r2SCAN gives arsenic substituted on an Si site at the coincidence interface of Pnma NiSi(010) with Ta-terminated TaN(0001) in the WC structure (1.42 nm² of interface per solute atom, surface cell ratio 5:19, relative rotation 7.4°, residual TaN strain 3.5% / -3%) (remark: not checked against measurements; an idealized interface, with no sites tried inside the TaN; the host has moments that may be an artifact; the conductor would break within itself first) a segregation energy at the TaN fracture surface relative to substitutional solute in bulk NiSi (negative if favourable) of -2.83 eV.